Calculated properties

Crystal	Case	Method	Remark	Result
XeF₂ adsorbed on α-cristobalite SiO₂(101) with 4.9 F per nm²	coverage 0.61 per nm², intact	rev-vdW-DF2//r2SCAN+rVV10	not checked against measurements	electronic adsorption energy ΔE_ads, exothermic negative -0.28 eV
Ir(C₂H₄)₂(acac) on Ir(111) with 7.4 O atoms nm⁻² preadsorbed	1.61 nm² cell, acac: acetylacetonate	rev-vdW-DF2	this method missed its lab check on clean surfaces; it may split as it lands	adsorption energy difference from the bare surface (positive if weaker) 0.85 eV